{"formula": "La2PbSe", "sg": "P4/mmm", "xc": "isotropic Eliashberg theory in PBEsol, with spin-orbit coupling", "superconducting critical temperature T_c (isotropic Migdal–Eliashberg, SOC included) [K]": 0.0}
{"formula": "KBi3", "sg": "Pm-3m", "xc": "isotropic Eliashberg theory in PBEsol, with spin-orbit coupling", "superconducting critical temperature T_c (isotropic Migdal–Eliashberg, SOC included) [K]": 8.9}
{"formula": "Th2CN", "sg": "R-3m", "xc": "isotropic Eliashberg theory in PBEsol, with spin-orbit coupling", "superconducting critical temperature T_c (isotropic Migdal–Eliashberg, SOC included) [K]": 17.2}